[r2SCAN] Sr₃RhSn₃ (space group C2/m): ratio of the density of states at the Fermi level to its mean on the fuller side = 0.754, mean density of states on the fuller side = 0.69 per eV per atom